First-principles data

With r²SCAN+rVV10, we obtain for C15H11N3O3 in P-1, #2 a theoretical least direct gap of 2.04 eV.